Calculated properties

Task: estimate the r2SCAN meta-GGA result for an O atom (bonded to 3 In and 1 Ga; to 2 In and 1 Ga without the defect; 2.93 Å from the defect) at an O vacancy holding one H (charge -1; as H on metal; the missing O was bonded to 3 In and 1 Ga; nearest metals In at 1.7 Å, Ga at 2.2 Å, In at 2.2 Å, Ga at 2.5 Å and Ga at 3.5 Å) in indium gallium oxide (amorphous, 2 In per 1 Ga) (remark: not checked against measurements; a learned potential made the glass; metals trap two of the electrons, and in HSE06 such forms are almost never as stable as charge +1; without the cell's charged background, about 0.2 eV higher per unit of positive charge; with the core hole its sign may differ).
Answer: initial-state O 1s core-level binding energy shift relative to the O average in the defect-free film 0.75 eV and O 1s binding energy shift without final-state effects, relative to the same atom in the absence of the defect 0.08 eV

Task: estimate the r2SCAN meta-GGA result for an O atom (bonded to 1 In and 3 Ga; 2.97 Å from the defect) at an O vacancy holding one H (charge +1; as H on metal; the missing O was bonded to 1 In and 2 Ga; nearest metals Ga at 1.9 Å, In at 2.5 Å, Ga at 2.9 Å, Ga at 2.9 Å and Ga at 3.3 Å) in In-Ga-Zn oxide (amorphous, 1:4:1 metal atomic ratio) (remark: not checked against measurements; a learned potential made the glass; without the cell's charged background, about 0.2 eV higher per unit of positive charge; with the core hole its sign may differ).
Answer: initial-state O 1s core-level binding energy shift relative to the O average in the defect-free film 0.06 eV and O 1s binding energy shift without final-state effects, relative to the same atom in the absence of the defect -0.09 eV

Task: estimate the r2SCAN meta-GGA result for an O atom (bonded to 2 Ga and 1 Zn; to 3 Ga without the defect; 3.20 Å from the defect) at an O vacancy holding one H (charge -1; as H on metal; the missing O was bonded to 1 In, 2 Ga and 1 Zn; nearest metals Zn at 1.5 Å, Ga at 1.8 Å, Ga at 2.1 Å, Zn at 2.6 Å and In at 3.6 Å) in In-Ga-Zn oxide (amorphous, 2:3:1 metal atomic ratio) (remark: not checked against measurements; a learned potential made the glass; metals trap two of the electrons, and in HSE06 such forms are almost never as stable as charge +1; without the cell's charged background, about 0.2 eV higher per unit of positive charge; with the core hole its sign may differ).
Answer: initial-state O 1s core-level binding energy shift relative to the O average in the defect-free film -0.62 eV and O 1s binding energy shift without final-state effects, relative to the same atom in the absence of the defect -0.58 eV

Task: estimate the r2SCAN meta-GGA result for an O atom (bonded to 1 In, 1 Ga and 2 Zn; 3.48 Å from the defect) at interstitial H (charge -1; as a hydroxyl; nearest metals Zn at 2.5 Å, In at 2.7 Å, In at 2.7 Å, In at 2.9 Å and Ga at 3.1 Å) in In-Ga-Zn oxide (amorphous, 4:2:3 metal atomic ratio) (remark: not checked against measurements; a learned potential made the glass; it may ionize in a larger cell; metals trap two of the electrons, and in HSE06 such forms are almost never as stable as charge +1; without the cell's charged background, about 0.2 eV higher per unit of positive charge; with the core hole its sign may differ).
Answer: initial-state O 1s core-level binding energy shift relative to the O average in the defect-free film 0.66 eV and O 1s binding energy shift without final-state effects, relative to the same atom in the absence of the defect -0.17 eV

Task: estimate the r2SCAN meta-GGA result for an O atom (bonded to 1 In, 1 Ga and 1 Zn; 3.97 Å from the defect) at an O vacancy (charge +2; the missing O was bonded to 1 In, 1 Ga and 1 Zn; nearest metals Zn at 1.7 Å, In at 2.1 Å, Ga at 2.9 Å, Zn at 3.2 Å and Zn at 3.5 Å) in amorphous InGaZnO4 (cooled at 270 K/ps) (remark: not checked against measurements; a learned potential made the glass; includes a lasting rearrangement of the glass; without the cell's charged background, about 0.2 eV higher per unit of positive charge; with the core hole its sign may differ).
Answer: initial-state O 1s core-level binding energy shift relative to the O average in the defect-free film 0.66 eV and O 1s binding energy shift without final-state effects, relative to the same atom in the absence of the defect 0.14 eV

Q: What does r2SCAN meta-GGA give for an O atom (bonded to 1 Ga and 2 Zn; 3.35 Å from the defect) at interstitial H (charge -1; as a hydroxyl; nearest metals Zn at 2.3 Å, Zn at 2.4 Å, Ga at 2.4 Å, Zn at 2.7 Å and Zn at 2.9 Å) in In-Ga-Zn oxide (amorphous, 1:3:6 metal atomic ratio) (remark: not checked against measurements; a learned potential made the glass; metals trap two of the electrons, and in HSE06 such forms are almost never as stable as charge +1; without the cell's charged background, about 0.2 eV higher per unit of positive charge; with the core hole its sign may differ)?
A: The initial-state O 1s core-level binding energy shift relative to the O average in the defect-free film is -0.27 eV and the O 1s binding energy shift without final-state effects, relative to the same atom in the absence of the defect is 0.08 eV.

Task: estimate the r2SCAN meta-GGA result for an O atom (bonded to 1 In, 1 Ga and 2 Zn; 3.22 Å from the defect) at an O vacancy (charge +2; the missing O was bonded to 2 In, 1 Ga and 1 Zn; nearest metals Zn at 2.1 Å, In at 2.4 Å, Ga at 2.5 Å, In at 2.7 Å and Zn at 3.3 Å) in amorphous In-Ga-Zn oxide (In:Ga:Zn = 3:1:1) (remark: not checked against measurements; a learned potential made the glass; includes a lasting rearrangement of the glass; without the cell's charged background, about 0.2 eV higher per unit of positive charge; with the core hole its sign may differ).
Answer: initial-state O 1s core-level binding energy shift relative to the O average in the defect-free film 0.98 eV and O 1s binding energy shift without final-state effects, relative to the same atom in the absence of the defect 0.15 eV

Task: estimate the r2SCAN meta-GGA result for an O atom (bonded to 4 In; 3.04 Å from the defect) at an O vacancy holding one H (charge +1; as H on metal; the missing O was bonded to 2 In, 1 Ga and 1 Zn; nearest metals In at 2.1 Å, Ga at 2.1 Å, In at 2.2 Å, Zn at 2.4 Å and Zn at 3.4 Å) in In-Ga-Zn oxide (amorphous, 4:1:1 metal atomic ratio) (remark: not checked against measurements; a learned potential made the glass; without the cell's charged background, about 0.2 eV higher per unit of positive charge; with the core hole its sign may differ).
Answer: initial-state O 1s core-level binding energy shift relative to the O average in the defect-free film 0.03 eV and O 1s binding energy shift without final-state effects, relative to the same atom in the absence of the defect 0.34 eV

Q: What does r2SCAN meta-GGA give for an O atom (bonded to 1 In and 3 Zn; 3.06 Å from the defect) at interstitial H (charge +1; as a hydroxyl; nearest metals Zn at 2.5 Å, Zn at 2.5 Å, Zn at 2.6 Å, Zn at 2.7 Å and Zn at 2.8 Å) in indium zinc oxide (amorphous, 1 In per 5 Zn) (remark: not checked against measurements; a learned potential made the glass; includes a lasting rearrangement of the glass; without the cell's charged background, about 0.2 eV higher per unit of positive charge; with the core hole its sign may differ)?
A: The initial-state O 1s core-level binding energy shift relative to the O average in the defect-free film is 0.08 eV and the O 1s binding energy shift without final-state effects, relative to the same atom in the absence of the defect is -0.03 eV.

Q: What does r2SCAN meta-GGA give for an O atom (bonded to 1 In and 2 Ga; to 2 In and 2 Ga without the defect; 3.54 Å from the defect) at an O vacancy holding two H (charge 0; as two H on metals; the missing O was bonded to 1 In and 2 Ga; nearest metals Ga at 1.8 Å, In at 2.1 Å, Ga at 2.9 Å, Ga at 3.0 Å and Ga at 3.3 Å) in indium gallium oxide (amorphous, 1 In per 1 Ga) (remark: not checked against measurements; a learned potential made the glass; includes a lasting rearrangement of the glass; with the core hole its sign may differ)?
A: The initial-state O 1s core-level binding energy shift relative to the O average in the defect-free film is -0.35 eV and the O 1s binding energy shift without final-state effects, relative to the same atom in the absence of the defect is -0.28 eV.

Task: estimate the r2SCAN meta-GGA result for an O atom (bonded to 3 In and 1 Zn; 3.30 Å from the defect) at an O vacancy (charge +2; the missing O was bonded to 1 In, 1 Ga and 2 Zn; nearest metals Zn at 1.9 Å, Ga at 2.0 Å, In at 2.0 Å, Zn at 2.7 Å and Zn at 3.7 Å) in In-Ga-Zn oxide (amorphous, 2:1:1 metal atomic ratio) (remark: not checked against measurements; a learned potential made the glass; includes a lasting rearrangement of the glass; without the cell's charged background, about 0.2 eV higher per unit of positive charge; with the core hole its sign may differ).
Answer: initial-state O 1s core-level binding energy shift relative to the O average in the defect-free film 0.45 eV and O 1s binding energy shift without final-state effects, relative to the same atom in the absence of the defect 0.18 eV

Q: What does r2SCAN meta-GGA give for an O atom (bonded to 3 Ga; 2.79 Å from the defect) at interstitial H (charge -1; as H on metal; nearest metals Ga at 1.6 Å, In at 2.5 Å, Ga at 3.0 Å, Ga at 3.2 Å and Ga at 3.5 Å) in indium gallium oxide (amorphous, 1 In per 5 Ga) (remark: not checked against measurements; a learned potential made the glass; usually not the lowest form at this charge; without the cell's charged background, about 0.2 eV higher per unit of positive charge; with the core hole its sign may differ)?
A: The initial-state O 1s core-level binding energy shift relative to the O average in the defect-free film is 0.45 eV and the O 1s binding energy shift without final-state effects, relative to the same atom in the absence of the defect is -0.21 eV.

Task: estimate the r2SCAN meta-GGA result for an O atom (bonded to 1 In and 2 Ga; 3.00 Å from the defect) at an O vacancy holding two H (charge 0; as two H on metals; the missing O was bonded to 2 In and 1 Ga; nearest metals In at 1.8 Å, Ga at 1.8 Å, In at 2.3 Å, Ga at 3.1 Å and Ga at 3.2 Å) in In-Ga-Zn oxide (amorphous, 1:3:2 metal atomic ratio) (remark: not checked against measurements; a learned potential made the glass; with the core hole its sign may differ).
Answer: initial-state O 1s core-level binding energy shift relative to the O average in the defect-free film 0.35 eV and O 1s binding energy shift without final-state effects, relative to the same atom in the absence of the defect 0.22 eV

Q: What does r2SCAN meta-GGA give for an O atom (bonded to 3 In; 3.14 Å from the defect) at an O vacancy (charge 0; the missing O was bonded to 2 In and 1 Ga; nearest metals In at 1.7 Å, In at 1.8 Å, Ga at 2.4 Å, In at 3.0 Å and Ga at 3.4 Å) in In-Ga-Zn oxide (amorphous, 3:2:1 metal atomic ratio) (remark: not checked against measurements; a learned potential made the glass; with the core hole its sign may differ)?
A: The initial-state O 1s core-level binding energy shift relative to the O average in the defect-free film is -0.06 eV and the O 1s binding energy shift without final-state effects, relative to the same atom in the absence of the defect is 0.10 eV.

Q: What does r2SCAN meta-GGA give for an O atom (bonded to 1 In, 1 Ga and 2 Zn; to 1 In and 2 Zn without the defect; 3.63 Å from the defect) at interstitial H (charge +1; as a hydroxyl; nearest metals In at 2.5 Å, Zn at 2.5 Å, Zn at 2.5 Å, Ga at 2.7 Å and Ga at 3.0 Å) in amorphous In-Ga-Zn oxide (In:Ga:Zn = 3:1:2) (remark: not checked against measurements; a learned potential made the glass; without the cell's charged background, about 0.2 eV higher per unit of positive charge; with the core hole its sign may differ)?
A: The initial-state O 1s core-level binding energy shift relative to the O average in the defect-free film is 0.41 eV and the O 1s binding energy shift without final-state effects, relative to the same atom in the absence of the defect is 0.88 eV.

Q: What does r2SCAN meta-GGA give for an O atom (bonded to 1 In and 3 Zn; 3.14 Å from the defect) at interstitial H (charge +1; as a hydroxyl; nearest metals Zn at 2.3 Å, In at 2.6 Å, In at 2.8 Å, In at 2.9 Å and Zn at 3.2 Å) in amorphous In-Zn oxide (In:Zn = 1:2) (remark: not checked against measurements; a learned potential made the glass; without the cell's charged background, about 0.2 eV higher per unit of positive charge; with the core hole its sign may differ)?
A: The initial-state O 1s core-level binding energy shift relative to the O average in the defect-free film is 0.39 eV and the O 1s binding energy shift without final-state effects, relative to the same atom in the absence of the defect is 0.22 eV.